Computed values

trigonal Al3Ni2 [P-3m1], Sc impurity, Δμ_i ≤ 0 and vacancy E_f ≥ 0 as the only bounds on the rich limits, no limits from other compounds / RPBE on r2SCAN geometries (remark: the same calculation in r2SCAN missed its lab check; this route is in doubt) / equilibrium activation energy for diffusion by the Al vacancy mechanism, relative to its most stable site (Ni-rich limit) 2.35 eV / Q (V_Al mechanism, equilibrium, Al-rich, from the most stable site) 3.34 eV
cubic NbC (niobium carbide) [Fm-3m], vacancy-assisted Be migration, substituting for Nb, as a complex with a vacant Nb site / DFT-r2SCAN (remark: not checked against measurements) / solute–vacancy binding energy (positive = attractive) -0.14 eV
amorphous In-Ga-Zn-O (In:Ga:Zn = 4:1:1), O atom (neighbours In at 2.03 Å (which has 5 O), In at 2.12 Å (5 O), In at 2.17 Å (5 O); 2.7 Å from the defect) at an O vacancy (charge 0; the missing O was bonded to 3 In; nearest metals In at 1.7 Å, In at 2.1 Å, In at 2.5 Å, In at 3.1 Å and In at 3.1 Å) / DFT-r2SCAN (remark: not checked against measurements; a learned potential made the glass; it may ionize in a larger cell; with the core hole its sign may differ) / initial-state O 1s core-level binding energy shift relative to the O average in the defect-free film -0.35 eV / O 1s BE shift (initial state only, same atom, defective minus pristine) 0.46 eV
amorphous In-Zn oxide (In:Zn = 1:1), metal atom (of those within 4 Å) whose 1s level changes most at an O vacancy (charge +2) / r2SCAN ΔSCF (remark: not checked against measurements; a learned potential made the glass; without the cell's charged background, about 0.2 eV higher per unit of positive charge; some sites aren't minima in HSE06; some sites include a lasting rearrangement of the glass) / mean In 3d core-level binding-energy shift over 15 In sites (relative to the In mean in the defect-free film) 0.29 eV / lower end of the range of In 3d binding-energy shifts ΔE_b at 15 In sites (zero at the In mean of the film without defects) -0.28 eV / In 3d binding energy minus its mean over In atoms in the defect-free film, highest of 15 sites where the atom in question is In 0.58 eV / average In 3d binding energy shift of the 5 In atoms coordinated by 4 O, with respect to the In average in the defect-free film 0.38 eV / average In 3d binding energy shift of the 8 In atoms coordinated by 5 O, with respect to the In average in the defect-free film 0.30 eV
gaseous MgBr2, name: magnesium dibromide / binary-encounter-Bethe (BEB) theory on Hartree-Fock orbitals with an ωB97M-V threshold (remark: this method missed its lab check) / maximum total ionisation cross section by electron impact 10.9 Å²
SiO2 on InGaZnO4 (both amorphous, model 2), O atom (bonded to 1 H at 0.98 Å, 1 Si at 1.67 Å and 1 Zn at 2.13 Å; bonded to the added H; 0.1 Å into the amorphous InGaZnO4 from the interface) at an O vacancy with added H (charge +3; 0.6 Å into the amorphous InGaZnO4 from the interface) in a stack / PBEsol ΔSCF on HSE06 geometries (remark: atoms' shifts narrowly missed their lab check; one small model of the interface; includes a wider rearrangement of the stack; atoms move off their sites; the passivant doesn't stay bonded at the defect) / oxygen 1s binding energy minus its average over the interior of the amorphous InGaZnO4 lacking the defect 3.22 eV / initial-state contribution to the O 1s core-level shift relative to the mean line position inside defect-free amorphous InGaZnO4 1.83 eV / ΔBE(O 1s), final-state component, w.r.t. avg. BE inside defect-free a-InGaZnO4 1.39 eV
ferroelectric orthorhombic hafnium oxide, (N_{O} + N_{O}) complex, charge +3, spin 1/2, on the O site with 3 Hf at a mean 2.10 Å and the O site with 4 Hf at a mean 2.18 Å, about C1 symmetry, nucleus: O with 3 Hf at 2.02 to 2.10 Å, 2.87 Å from the atom with the most spin / PBEsol on HSE06 geometries (remark: the electron may be partly the host's own) / a_iso(¹⁷O) -6.53 MHz / anisotropic ¹⁷O hyperfine coupling constant b (A∥ = a + 2b) -2.66 MHz / Voronoi atomic spin population ρ 0.017 electrons
GaInS2Se monolayer of the α-In2Se3 structure type, stacked S-Ga-Se-In-S upward from the bottom, relative to the polar form with its fourfold metal at the bottom, AbCaB form (both metals sixfold, middle anion centred), on the polar lattice / DFT-PBEsol (remark: not checked against measurements) / energy relative to the polar phase 255.08 meV per 5-atom cell
Si-terminated (112) slab of tetragonal WSi2 with N substituted at one Si site 4.4 Å below the surface, N does not stay on-site when relaxed / rev-vdW-DF2 / shortest N–W distance 2.29 angstrom
rearranged form of fluorinated wurtzite ZnO(10-10), with F, after replacing 2.2 O per nm² by 2 F each, reaction O(surface) + F2(g) → 2 F(surface) + 1/2 O2(g), 1.34 nm² cell / RPBE//r2SCAN+rVV10 (remark: not checked against measurements; a rebuilt layer, which a real surface needn't reach) / integral reaction energy at this coverage, averaged from zero coverage -3.12 eV
tetragonal (P42/nmc) HfO2 with Ga on 9.38% of the cation sites and V on 9.38% of the cation sites, stress-free, one quasi-random Hf26Ga3V3O64 cell / DFT-PBEsol (remark: not checked against measurements; the tetragonal cell is distorted, and is tetragonal only on average) / shortest edge length of the pseudo-cubic unit cell 5.007 angstrom / intermediate pseudocubic lattice parameter 5.035 angstrom / longest pseudocubic lattice constant 5.252 angstrom
antipolar orthorhombic (Pbca) ZrO2 with Ca on 6.25% of the cation sites and compensating vacancies on 3.12% of the O sites, clamped to the polar phase's (001) plane at -2% biaxial strain, in its own lowest orientation, one quasi-random Zr30Ca2O62 cell / HSE06 on r2SCAN+rVV10 geometries (remark: not checked against measurements) / theoretical VBM–CBM gap (counting any defect levels) 5.13 eV
bare Ni(111), ordered monolayer of the phosphonic acid C12H27O3P (R-PO(OH)2 → RPO3* + H2, R = dodecyl), 3.21 molecules per nm², 1 per cell / r2SCAN+rVV10 on rev-vdW-DF2 geometries (remark: this kind of calculation missed its lab check; such changes were mostly too negative) / work function shift ΔΦ on coating -0.73 eV
2H-tungsten disulfide [P63/mmc], (V_{S} + H_{i}) complex, 2H polytype, at the measured lattice, charge -1, C3v symmetry, atom: the defect's H, with 3 W and 1 S as neighbours / DFT-r2SCAN (remark: the ground state's spin is unsure) / Einstein wavenumber ν̃_E in the stiffest direction with the remaining atoms held fixed 1185 1/cm / middle principal Einstein frequency of the atom with the rest of the lattice held fixed 494 1/cm / lowest principal Einstein frequency of the atom with the rest of the lattice held fixed 488 1/cm
sapphire (alumina), Ta_{i} center, net spin moment: 2 μB for charge -1, 1 μB for charge -2, metastable defect configuration for charge -1 / DFT-HSE06 (remark: one charge is never the lowest (negative U); such values missed their lab check) / structural relaxation energy of the q = -1 state from the atomic positions of the q = -2 state 1.20 eV / Huang–Rhys factor on the q = -1 potential energy surface, starting from the q = -2 structure 23 / effective phonon energy ħΩ in charge state -1, along the -1/-2 configuration coordinate 42 meV / structural relaxation energy of the q = -2 state from the atomic positions of the q = -1 state 1.17 eV / Huang–Rhys factor on the q = -2 potential energy surface, starting from the q = -1 structure 23 / effective phonon energy ħΩ in charge state -2, along the -1/-2 configuration coordinate 41 meV
β-silicon nitride, (B_{Si} + Ge_{Si}) complex, charge 0, spin 1/2, about Cs symmetry, nucleus: N with 1 B at 1.69 Å, 1 Si at 1.81 Å and 1 Ge at 1.89 Å, with the most spin / DFT-HSE06 / a_iso(¹⁴N) 32.7 MHz / ¹⁴N dipolar HFCC A_dip (A∥ = A_iso + 2A_dip) 37.1 MHz / ¹⁴N quadrupole coupling constant e²qQ/h 2.95 MHz / asymmetry parameter of the electric-field-gradient (EFG) tensor 0.29 / Voronoi atomic spin population ρ 0.748 electrons / net s-electron spin within the atom's projector augmented-wave sphere 0.021 electrons
chlorine-passivated Si(100)-2×1 surface with one chlorine atom on each dimer atom, etch step (*O)(*Si)(*SiCl)SiCl + Cl2(g) → (*O)(*SiCl)SiCl2 + *SiCl (Cl2 breaking the Si-Si back bond; O inserted in one of its back bonds), 1.18 nm² surface cell / HSE06-D3(BJ)//r2SCAN+rVV10 (remark: its k-points omit Γ, so the gap may be too wide) / theoretical initial thin-slab band gap including surface states 2.16 eV / highest occupied level of the slab relative to the vacuum level before reaction -6.58 eV / lowest unoccupied level of the slab relative to the vacuum level before reaction -4.42 eV / theoretical thin-slab E_gap incl. surface states after reaction and desorption of any volatile product 2.09 eV / slab HOMO energy vs. vacuum after reaction, with any gas-phase product removed -6.54 eV / lowest unoccupied energy level of the slab relative to vacuum after the reaction step and removal of any gaseous product -4.45 eV
amorphous In-Ga-Zn-O (In:Ga:Zn = 3:2:1), O atom (neighbours Zn at 2.09 Å (which has 4 O), In at 2.10 Å (7 O), In at 2.13 Å (5 O), In at 2.14 Å (6 O); 3.76 Å from the defect) at interstitial H (charge -1; as H on metal; nearest metals Zn at 1.7 Å, Zn at 1.8 Å, Ga at 3.1 Å, Zn at 3.1 Å and Ga at 3.2 Å) / LAK ΔSCF on r2SCAN geometries (remark: not checked against measurements; a learned potential made the glass; usually not the lowest form at this charge; without the cell's charged background, about 0.2 eV higher per unit of positive charge) / O 1s core-level binding energy shift relative to the O average in the defect-free film -0.84 eV
clean (110) surface of molybdenum, band of the skeletal bend at B bonded to two F and Mo (the lower in wavenumber of 2 such; one mode per cell) at the reacting site before the step F* + BF2* → BF3 (earlier: BF3 dissociates at its bond to F), cell area 1.1 nm² / r2SCAN+rVV10 (remark: such values missed their lab check in r2SCAN+rVV10) / ω_harm 400 1/cm
wurtzite AlN [P63mc], B on Al's site next to a vacancy of N, charge +3, Cs symmetry, local vibrational mode: the highest of 2 / DFT-r2SCAN / isotopic shift Δν in the harmonic approximation (¹⁰B relative to ¹¹B at the B atom of the defect) 28.7 1/cm
bare In0.5Ga0.5As(110), C atom (bonded to 3 H and C; one of 2 alike) of intact adsorbed iPrOH, coverage 0.69 per nm² / r2SCAN on r2SCAN+rVV10 geometries (remark: the alloy is an ordered stand-in) / C Bader charge (ground state) 0.05 e / final-state partial charge on C from Bader analysis, including the charge of the core hole -1.12 e / adsorbate Bader electron gain in the core-hole state (overstates charge transfer) 0.12 / range of initial-state C 1s core-level shifts among like atoms (max − min) 0.11 eV
Zr(C2H4)Cl3 adsorbed on Al-terminated D023-ZrAl3(110) / optB88-vdW//rev-vdW-DF2 (remark: the same calculation in rev-vdW-DF2 missed its lab check) / E_f (vs. Zr(s), CH4(g), HCl(g), H2(g)) -5.13 eV
SiHCl2 adsorbed on Si-terminated CoSi2(111) precovered with 2.7 Me-amd per nm², 1.49 nm² cell, Me-amd: N,N'-dimethylacetamidinate / rev-vdW-DF2 (remark: this method missed its lab check on clean surfaces; the layer has a lower arrangement that the search missed) / ΔE_f (vs. HCl(g), SiH4(g), H2(g)) -2.70 eV
the reaction Ti(CH3)Cl3* + AlH2* → Ti(CH3)Cl2* + AlH2Cl* on Al-terminated Al3Ti(110) / harmonic transition-state theory on optB88-vdW//rev-vdW-DF2 (remark: the same calculation in rev-vdW-DF2 missed its lab check on barriers) / base-10 logarithm of the per-site forward rate constant in s⁻¹ at 200 °C and unit coverages 8.9 / base-10 logarithm of the per-site forward rate constant in s⁻¹ at 300 °C and unit coverages 9.6 / base-10 logarithm of the per-site forward rate constant in s⁻¹ at 400 °C and unit coverages 10.1 / log10 of the backward rate constant in site⁻¹ s⁻¹ at 300 °C and unit coverages 10.0